DFT results

Li2Ta2O3Te3 (space group R3) | PBEsol | density of states within about 0.2 eV of the Fermi level 0.443 states/eV per atom
Hf2ZrNiSi4 (space group Pm) | r2SCAN+rVV10 | density of states within about 0.2 eV of the Fermi level 0.479 states/eV per atom
simple cubic elemental bismuth (space group Pm-3m) | SCAN | density of states within about 0.2 eV of the Fermi level 0.525 states/eV per atom | mean Fermi velocity 17.74 10⁵ m/s
CrSnF6 (space group R-3) | LDA | density of states within about 0.2 eV of the Fermi level 0.328 states/eV per atom | spin polarisation near the Fermi level -0.95 % | largest spin moment on one atom 2.982 μB
germanium(IV) selenide (GeSe2), nanosheet, biaxial strain ε∥ = +1.6% | PBEsol | density of states within about 0.2 eV of the Fermi level 0.280 states/eV per atom | energy relative to the unstrained cell 5.514 meV/atom | mean in-plane stress, positive in tension 1.451 N/m
Sb2Ga2PAs3 (space group R3m) | r2SCAN | density of states within about 0.2 eV of the Fermi level 0.267 states/eV per atom
Ag2As2S3Te3 (space group Cm), in the Ag2Sb2S3Te3 lattice | PBE | density of states within about 0.2 eV of the Fermi level 0.337 states/eV per atom
Fe2Co3Au3 (space group P-4m2) | PBE | density of states within about 0.2 eV of the Fermi level 0.833 states/eV per atom | spin polarisation near the Fermi level -64.59 % | largest spin moment on one atom 2.976 μB
Ge2InSbTe5 (space group R3m), in the Ge2BiSbTe5 lattice | r2SCAN+rVV10 (remark: doubtful) | density of states within about 0.2 eV of the Fermi level 0.207 states/eV per atom
ordered Hf0.6Zr0.4C (space group C2/m) | r2SCAN | density of states within about 0.2 eV of the Fermi level 0.124 states/eV per atom
SnCuO2 (space group P4mm) | r2SCAN | density of states within about 0.2 eV of the Fermi level 0.310 states/eV per atom | mean Fermi velocity 4.209 10⁵ m/s
Be5Zr (space group P6/mmm) | RPBE | density of states within about 0.2 eV of the Fermi level 0.256 states/eV per atom
WReTe4 (space group P-6m2) | PBE | density of states within about 0.2 eV of the Fermi level 0.574 states/eV per atom
VSnSe4, sheet | PBE | density of states within about 0.2 eV of the Fermi level 0.499 states/eV per atom | spin polarisation near the Fermi level 64.18 % | largest spin moment on one atom 0.982 μB
titanium(IV) selenide (TiSe2) (space group P4_2/nmc) | LDA (remark: doubtful) | density of states within about 0.2 eV of the Fermi level 0.294 states/eV per atom
La2NiZnSb4 (space group P-4m2), under biaxial strain of -2.4% in the (110) plane, other dimensions fixed | PBE | density of states within about 0.2 eV of the Fermi level 0.333 states/eV per atom | energy relative to the unstrained cell 14.64 meV/atom | mean in-plane stress, positive in tension -4.115 GPa
CrTa (space group Cmmm) | r2SCAN | density of states within about 0.2 eV of the Fermi level 0.817 states/eV per atom | mean Fermi velocity 5.355 10⁵ m/s
Cr4ZnSiC2 (space group P-6m2), under biaxial strain of +1.6% in the (0001) plane, other dimensions fixed | r2SCAN | density of states within about 0.2 eV of the Fermi level 0.617 states/eV per atom
NbWS4 (space group P-6m2), +1% biaxial strain in the (0001) plane | PBE+D3(BJ) | density of states within about 0.2 eV of the Fermi level 0.435 states/eV per atom | energy relative to the unstrained cell 2.976 meV/atom | mean in-plane stress, positive in tension 2.626 GPa
NaCl-type cadmium(II) telluride, (001) biaxial strain, ε = -1.5% | PBEsol | density of states within about 0.2 eV of the Fermi level 0.420 states/eV per atom | mean Fermi velocity 6.048 10⁵ m/s | energy relative to the unstrained cell 4.747 meV/atom | mean in-plane stress, positive in tension -1.851 GPa
iron palladium (FePd) (space group R-3m) | PW91 | density of states within about 0.2 eV of the Fermi level 0.928 states/eV per atom | mean Fermi velocity 3.678 10⁵ m/s | spin polarisation near the Fermi level -70.31 % | largest spin moment on one atom 2.996 μB [measured: FePd (CuAu (L1_0) type, ordered, P4/mmm): ordered moment 2.9 μB (for Fe, extrapolated to 0 K, neutron diffraction and magnetization)]
CaCu5-type lanthanum pentanickel | PBEsol | density of states within about 0.2 eV of the Fermi level 1.001 states/eV per atom | spin polarisation near the Fermi level -27.40 % | largest spin moment on one atom 0.347 μB
Sr2NbTiO6 (space group P4/mmm) | r2SCAN | density of states within about 0.2 eV of the Fermi level 0.203 states/eV per atom
CrCuSeTe (space group P3m1), -0.8% [0001] uniaxial strain | PBEsol | density of states within about 0.2 eV of the Fermi level 0.266 states/eV per atom | mean Fermi velocity 3.460 10⁵ m/s | spin polarisation near the Fermi level 65.22 % | largest spin moment on one atom 2.928 μB | energy relative to the unstrained cell 0.260 meV/atom
Mn2ReCSn (space group P4/mmm) | PW91 | density of states within about 0.2 eV of the Fermi level 0.625 states/eV per atom | spin polarisation near the Fermi level -16.26 % | largest spin moment on one atom 1.477 μB
Li6CSe (space group P-6m2), in the Li6CS lattice | PBE+SOC | density of states within about 0.2 eV of the Fermi level 0.106 states/eV per atom
NdRh3C (space group Pm-3m), -1.5% biaxial strain in the (001) plane | PBE (remark: doubtful) | density of states within about 0.2 eV of the Fermi level 4.477 states/eV per atom
W2Ag (space group Fmmm) | PBE | density of states within about 0.2 eV of the Fermi level 0.699 states/eV per atom | mean Fermi velocity 5.188 10⁵ m/s
HfVCSi (space group R3m) | LDA | density of states within about 0.2 eV of the Fermi level 0.799 states/eV per atom | mean Fermi velocity 2.541 10⁵ m/s | largest spin moment on one atom 0.066 μB
L21 FeCo2Si | PBEsol (remark: doubtful) | density of states within about 0.2 eV of the Fermi level 0.935 states/eV per atom | spin polarisation near the Fermi level -59.97 %
NiAs-type PtSb (space group P6_3/mmc), (0001) biaxial strain, ε = -1% | PBE | density of states within about 0.2 eV of the Fermi level 0.493 states/eV per atom | mean Fermi velocity 7.140 10⁵ m/s | energy relative to the unstrained cell 2.056 meV/atom | mean in-plane stress, positive in tension -1.713 GPa
TaWSe4 (space group P-6m2) | TPSS | density of states within about 0.2 eV of the Fermi level 0.417 states/eV per atom